Computed values

crystal  case  method  remark  quadrupole coupling eQVzz/h of ⁹¹Zr [MHz]
monoclinic ZrO2  aluminum–aluminum complex (Al_Zr–Al_Zr), charge -1, spin 1/2, about C1 symmetry, nucleus: Zr with 7 O at 2.09 to 2.25 Å, 3.42 Å from the atom with the most spin  PBEsol on HSE06 geometries  this charge is never the stable one; the sign means little, as η is near 1  24.6